First-principles data

compound  symmetry  case  method  dNN(Ru–S) at q = 0 [Å]  ruthenium displacement from the lattice site in the 0 charge state [Å]  dNN(Ru–S) at q = -1 [Å]  ruthenium displacement from the lattice site in the -1 charge state [Å]  dNN(Ru–S) at q = -2 [Å]  ruthenium displacement from the lattice site in the -2 charge state [Å]
Ge4SeS3  P-1, #2  ruthenium substituting for germanium, ordered-alloy cell, site 2i, S coordination number 3, mean interatomic distance to these S atoms 2.44 Å  DD-RSH-CAM  2.37  0.92  2.36  0.91  2.36  0.94